{"formula": "Co3Ni2Al5", "sg": "P4/mmm, no. 123", "case": "(101) face, slab thickness = 11.1 Å", "xc": "PBEsol", "workfunction [eV]": 4.19}